Calculated properties

Formula	Symmetry	System	Method	Remark	Result
wurtzite GaN with 8.33% Mg and 8.33% Ti on the cation sublattice	-	film orientation (0001), biaxial strain 0%, one Ga40Mg4Ti4N48 SQS, switching path: uniform, via layered hexagonal	HSE06 on r²SCAN+rVV10 geometries	not checked against measurements	ΔE_sw (switching barrier) 461.2 meV per formula unit
bixbyite scandium oxide	-	point defect V_O, spin state with total moment 0 μB for defect charge +2 and 1 μB for defect charge +1	DFT (r2SCAN)	this method missed its lab check	(2+/1+) double donor level above the valence band 2.65 eV; (2+/1+) double donor level below the conduction band 1.78 eV
Ga2O3 with an amorphous structure	-	Ga atom (bonded to 4 O; 3.74 Å from the defect) at interstitial H (charge -1; as H on metal; nearest metals Ga at 1.6 Å, Ga at 2.5 Å, Ga at 3.0 Å, Ga at 3.2 Å and Ga at 3.3 Å)	HSE06 on r²SCAN geometries	such values missed their lab check; a learned potential made the glass; usually not the lowest form at this charge; includes a lasting rearrangement of the glass	C_Q(⁷¹Ga) -14.2 MHz
rutile tin dioxide	P4_2/mnm, #136	point defect Os_Sn, charge +3, spin 1/2, about D2h symmetry, nucleus: Sn with 6 O at 2.03 to 2.18 Å, 3.24 Å from the atom with the most spin, mean of 2 alike	r²SCAN on HSE06 geometries	the isotropic part lacks core polarization	isotropic component of the tin-119 hyperfine tensor -684 MHz; ¹¹⁹Sn dipolar hyperfine coupling T (A∥ = a_iso + 2T) -25.6 MHz
pristine Rh(111)	-	ordered monolayer of the alcohol C18H38O (R-OH → RO* + ½ H2, R = octadecyl), 4.02 molecules/nm², 1 per cell	rev-vdW-DF2	-	number of gauche defects in the tails 0 per cell; average number of bonds between adsorbate and surface, N_b 3 per molecule; average O–Rh bond length (molecule–surface) 2.14 Å
amorphous HfO2 capacitor with Ti3AlC(001) electrodes	-	O atom (bonded to 4 Hf at 2.03 to 2.81 Å; 3.4 Å from the defect's centre; 4.5 Å into the amorphous HfO2 from the electrode's outer plane) at N on O's site (1.6 Å into the amorphous HfO2 from the electrode's outer plane) in a stack	PBEsol ΔSCF on r²SCAN geometries	atoms' shifts narrowly missed their lab check; one small model of the interface; the stack's own moments are left out; the oxide's binding energies are probably too high	O 1s BE (vs. E_F, calibrated to one measured line) 531.01 eV
monoclinic ZrO2	P21/c	Ga on Zr's site next to a vacancy of O, charge -2, spin 1/2, on the O site with 3 Zr at a mean 2.09 Å, about C1 symmetry, nucleus: Ga with 2 O at 1.93 to 2.14 Å, part of the defect, 2.99 Å from the atom with the most spin	hybrid DFT (HSE06)	the isotropic part lacks core polarization	smallest-magnitude principal value of the ⁶⁹Ga hyperfine tensor -159 MHz; ⁶⁹Ga principal hyperfine coupling constant (second largest in magnitude) -190 MHz; largest-magnitude principal value of the ⁶⁹Ga hyperfine tensor -194 MHz
4H-silicon carbide	P6_3mc, #186	O_C-N_C pair, C(h)–C(h) pair, M = 0 μB (q = +3), M = 1 μB (q = +2)	HISS	the pair isn't bound at some charges; one vibration describes it poorly; such barriers missed their lab check, and real ones can be far lower	E_b,p (classical, CC diagram, q = +2 before capture) 0.32 eV